DFT results

We ran DFT (LDA) on 1T-ZrTe2 (space group P-3m1) (+1% uniaxial strain along [11-20]) and found that its volume per atom is 29 A^3/atom.